With GLLB-SC, we obtain for PbSb2O6-type strontium metaantimonate a mean electron mass of 0.50 m_e.
Calculations on Mo3WSe2Te6 [Cm, no. 8] with vdW-DF-cx (remark: doubtful) yield a mean electron mass of 0.56 m_e.
Calculations on In4Se3S [P3m1, no. 156] with r²SCAN+D3(BJ) yield a mean electron mass of 0.13 m_e.
Calculations on WMoS2Se2 [P-6m2] with r²SCAN yield a mean electron mass of 0.50 m_e.
Calculations on TiZrPbSrO6 [Pmm2, no. 25] (+3% uniaxial strain along [001], other dimensions held) with SCAN (remark: doubtful) yield a mean electron mass of 0.95 m_e.
Calculations on orthorhombic lanthanum tantalate (+1.5% biaxial strain in the (001) plane, other dimensions held) with GGA-PBE yield a mean electron mass of 1.28 m_e.
Calculations on zinc-blende InP [F-43m] with WC yield a mean electron mass of 0.03 m_e. In experiments on it, the electron mass is 0.078 m_e (Γ valley).
Calculations on In2BAlN4 [I-4, no. 82] with GGA-PBEsol yield a mean electron mass of 0.21 m_e.
Calculations on CdSnO3 [C2/m] (-2.4% biaxial strain in the (100) plane) with LDA yield a mean electron mass of 0.17 m_e.
With GGA-PBE, we obtain for Zn6SSe3Te2 [P3m1, no. 156] (at 3 GPa) a mean electron mass of 0.10 m_e.
Calculations on a 2D form of Ga4Se3S with GGA-PBEsol yield a mean electron mass of 0.21 m_e.
Calculations on NaLiH2 [P4/mmm] (+2% biaxial strain in the (001) plane) with r²SCAN yield a mean electron mass of 0.47 m_e.
With PBE+D3(BJ), we obtain for a 2D form of SnCdBr6 (on the lattice of ZnSnBr6) (remark: doubtful) a mean electron mass of 1.96 m_e.
With LDA, we obtain for WTiZnO6 [Cm, no. 8] (-1% uniaxial strain along [100]) (remark: doubtful) a mean electron mass of 1.49 m_e.
With r²SCAN, we obtain for matlockite-type BaFCl [P4/nmm] (at 2 GPa) a mean electron mass of 0.54 m_e.
With rSCAN, we obtain for MgTiO3 (magnesium metatitanate) [C2/m, no. 12] (+1% biaxial strain in the (001) plane) a mean electron mass of 5.18 m_e.